a regular O atom near the interface of amorphous HfO2 on amorphous InGa3Zn2O8, 5.8 Å into the amorphous HfO2 from interface 1, total charge +1, reaction: O-H → H on another O, sought towards the channel's middle by r2SCAN + harmonic transition-state theory (remark: one path at one site in one model; only H's modes are counted; no tunnelling; not checked against measurements) => reverse H/D kinetic isotope effect at 125 °C 3.6, reverse H/D kinetic isotope effect at 400 °C 2.4
amorphous WO3, OH coverage 4.1 nm⁻² (native WOx model), tricarbonyl(trimethylenemethane)ruthenium adsorbed on a full inhibitor layer of acetic acid (bound by AcOH + OH* → C2H3O2* + H2O; 3.4 per nm²), less one molecule per cell,, A = 1.46 nm² per cell by optB88-vdW//r2SCAN+rVV10 (remark: not checked against measurements; one patch of a glass that a learned potential made) => adsorption energy for molecular (undissociated) adsorption, negative if favorable -0.95 eV
α-cristobalite SiO2(101) with 4.9 single silanols per nm², reaction O-H* + SiH4 → O-SiH3* + H2 (first ligand exchange), 1.63 nm² cell by r2SCAN+rVV10 => transition-state interatomic distance of the H–H bond made in the reaction 1.21 angstrom, transition-state interatomic distance of the Si–O bond made in the reaction 1.84 angstrom, TS bond length of the O–H bond that is cleaved 1.10 angstrom, TS bond length of the Si–H bond that is cleaved 1.77 angstrom, lower-bound estimate of the transition structure's imaginary frequency 1073 cm⁻¹
a-InGaZnO (In:Ga:Zn = 2:3:1), O atom (bonded to 2 In and 1 Ga at 1.83 to 2.24 Å), defect-free, melt-quenched sample 1 by HSE06 on r2SCAN geometries (remark: such values missed their lab check; a learned potential made the glass) => ¹⁷O quadrupole coupling C_Q (eQV_zz/h) 4.67 MHz
slab model of the monoclinic ZrO2 (111) surface (P21/c, free-standing, 8 cation layers), 4 O replaced by 2 F apiece on each surface per 49 Å² cell by one-shot HSE06 on r2SCAN+rVV10 orbitals and geometries (remark: this method missed its lab check; the k-mesh can miss a band edge) => ionization energy (IE) from the bulk VBM to the mean vacuum level of the two faces 10.52 eV
clean NiSi(010) surface (indexed in Pnma with b as the shortest axis), O atom (in C5MoO5; bonded to C; one of 5 alike) of reacted Mo(CO)6 (split into C5MoO5 (on Ni and Si) and CO (on Ni)), areal coverage of 0.89 per square nanometer by r2SCAN ΔSCF on r2SCAN+rVV10 geometries (remark: not checked against measurements; the thin slab distorts; the surface is metastable, as it has a lower form; other products may be lower; a charge-transfer final state, so the main line may lie higher) => O 1s XPS chemical shift (work function of the adsorbate-free surface added) from O bound to C in gas-phase molybdenum hexacarbonyl -2.28 eV, final-state (screening) part of the O 1s shift (relative to O bonded to C in gaseous hexacarbonylmolybdenum, after adding the adsorbate-free surface's work function) -2.17 eV
polar Pca2₁ phase of ZrO2 with 6.25 cat.% Ti, ε = +1% (biaxial), (001) film, Zr30Ti2O64 SQS supercell, uniform P reversal, spacer and polar layers trading places by DFT-PBEsol (remark: not checked against measurements) => ΔE_sw (switching barrier) 14.9 meV per formula unit, energy of the polarization-reversed state with respect to the starting state, for a fixed dopant arrangement 0.0 meV per formula unit, spontaneous polarization P_s (half the switched charge along c) 48.0 μC/cm²
gaseous NH2OH⁺, doublet, cation of: hydroxylamine by ωB97X-D3(BJ) => interatomic distance d(N-O) 1.289 angstrom, bond distance d(O–H) 0.981 angstrom, bond distance d(N–H) 1.021 angstrom
bare MgO(100), N atom (bonded to 2 C and Zr) of intact adsorbed Zr(NEtMe)4, coverage 0.71 per nm² by r2SCAN+rVV10 => internuclear distance of the nitrogen-carbon bond 1.45 angstrom, internuclear distance of the nitrogen-zirconium bond 2.12 angstrom, vertical position with respect to the top non-H surface atom prior to adsorption 4.8 angstrom
gaseous ScMe3, name: trimethylscandium by ωB97M-V//ωB97X-D3(BJ) => Sc 3d character of the excess-electron orbital in the relaxed anion 35 %, Sc 4s character of the excess-electron orbital in the relaxed anion 32 %, fraction of the excess-electron orbital not spanned by the occupied free-atom shells at the anion equilibrium geometry 27 %, r.m.s. radius of the attached electron's orbital in the geometry-optimised anion 2.5 angstrom
interstitial H near the interface of HfO2/SiO2 on Si(001), 1.6 Å inside amorphous SiO2 from interface 1 between SiO2 and the upper (001) surface of Si, coordinated by 1 Si (q = +1) or 1 Si (q = -1) by DFT (r2SCAN) (remark: one site in one model; shallow levels aren't counted; probably a metastable form) => equilibrium charge state at E_F = E_VBM of Si 1 e, most stable charge state for a Fermi level at the Si conduction-band edge -1 e
polar Pca2₁ phase of Hf0.5Zr0.5O2 with 6.25 cat.% Si, epitaxial constraint: polar phase (001), biaxial strain +1%, orientation of lowest energy for this phase, 1 SQS, Hf15Zr15Si2O64 by DFT (r2SCAN) (remark: not checked against measurements) => energy difference ΔE w.r.t. the monoclinic (m) film 50.6 meV per formula unit